Computed values

Si3(BO3)4 (I-43d) was studied in HSE06, where its theoretical least direct gap equals 8.18 eV.
Within r2SCAN, LiCrHf2N4 (I-4m2) is found to have a shear modulus of 163.6 GPa and a Young's modulus of 394 GPa.
ordered Ga0.5Al0.5N (Pmm2) was studied in HSE06, where its volume equals 10.9 Å³/atom.
CsCaTaO4 (R-3) was studied in r2SCAN, where its electronic permittivity equals 2.71, its lowest optical vibration at Γ equals 49 cm⁻¹ and its highest vibration at Γ, with the longitudinal shift equals 857 cm⁻¹.
gamma-ammonium bromide was studied in r²SCAN+rVV10, where its density equals 2.52 g/cm³, its energy above competing phases equals -97 meV/atom and its cohesive energy equals 3.20 eV/atom. When NH4Br (solid, Pm-3m) is measured, the density is 2.4314 g/cm³ (single crystal, 300 K).
Within PBEsol, LuCuGe (P63mc) is found to have a phonon-limited resistivity at 300 K along the best direction of 17.11 μΩ cm, a ratio of the highest to the lowest resistivity by direction of 3.16, a phonon-limited resistivity at 77 K by Ziman's formula of 3.62 μΩ cm, a rise of the phonon-limited resistivity with temperature at 300 K of 0.36 % per K, a Drude lifetime of the electrons at 300 K of 38.1 fs and a plasma energy in PBEsol of 2.41 eV.
KMn2AsSe (I4mm) was studied in HSE06, where its theoretical least direct gap equals 1.88 eV.
Within r²SCAN+rVV10, K2HfTe3 (P63/mcm) is found to have a static dielectric constant of 69.3.
Ba2NiTiO5 (P63/mmc) was studied in r²SCAN+rVV10, where its density equals 5.33 g/cm³, its energy above competing phases equals 148 meV/atom and its cohesive energy equals 5.90 eV/atom.
Within r2SCAN, potassium cuprate(III) (Cmcm) is found to have a theoretical least direct gap of 1.68 eV.
LiFeSi (Pmmn) (non-spin-polarized) was studied in r2SCAN, where its density equals 3.99 g/cm³, its cohesive energy equals 3.65 eV/atom and its states at Fermi level equals 0.699 per eV per atom.
Within r²SCAN with independent particles and HSE06's gap, at long wavelengths, Zn4Al4Mo3O16 (P63mc) is found to have a long-wave birefringence by independent particles of 0.261 and a long-wave refractive index by independent particles of 2.22.
Within PBEsol, Li2MgSn (Fm-3m) is found to have a phonon-limited resistivity at 300 K along the best direction of 17.64 μΩ cm, a ratio of the highest to the lowest resistivity by direction of 1.00, a phonon-limited resistivity at 77 K by Ziman's formula of 3.23 μΩ cm, a rise of the phonon-limited resistivity with temperature at 300 K of 0.36 % per K, a Drude lifetime of the electrons at 300 K of 12.4 fs and a plasma energy in PBEsol of 4.73 eV.
Within PBE, KZrS2 (P63/mmc) is found to have a largest atomic moment of 0.29 μB, a magnetisation of 0.08 T, a size of the spin polarisation at Fermi level of 48 % and a lead of parallel spins over the best other order of 2 meV per magnetic atom.
Within r²SCAN with independent particles and HSE06's gap, at 589 nm, SrMg2N2 (P-3m1) is found to have a birefringence at 589 nm, if that lies below the direct gap of 0.089 and a refractive index at 589 nm, if that lies below the direct gap of 2.37.
Within phonons alone in r²SCAN, at 300 K, ZrBeC (P-6m2) is found to have a mean free path of electrons at 300 K in r2SCAN of 57.1 nm.
Within r²SCAN+rVV10, LuAl3C3 (P63/mmc) is found to have a magnetic moment of 0.00 μB/atom.
Within r2SCAN, MgCuGa (Imma) is found to have a density of 5.68 g/cm³, an energy above competing phases of 6 meV/atom, a cohesive energy of 3.02 eV/atom and a states at Fermi level of 0.25 per eV per atom.
LiZrSb (P63/mmc) was studied in r2SCAN, where its density equals 6.20 g/cm³, its cohesive energy equals 3.86 eV/atom and its states at Fermi level equals 0.427 per eV per atom.
Within r2SCAN, CrB-type niobium monoboride (Cmcm) is found to have a formation energy of -0.85 eV/atom.
Within r2SCAN, Cs3VO4 (Imm2) is found to have an electronic permittivity by r2SCAN of 3.04.
TiSiSe4 (C2/m) was studied in r²SCAN+rVV10, where its magnetic moment equals 0.00 μB/atom.
Within r2SCAN, NaZr2N3 (C2/m) (remark: without LO-TO splitting) is found to have a highest zone-center phonon of 642 cm-1.
Within r²SCAN, for the best-conducting or the mean polarisation, Ca2In (Pnma) (remark: above a zero of ε1 at 0.80 eV that is too damped to count) is found to have an energy of the lowest plasmon for the best-conducting or the mean polarisation of 10.73 eV.